DFT results

At the GGA-PBEsol level, trigonal ordered Ge0.25Si0.75 (P3m1) shows a V/N of 21 Å3/atom.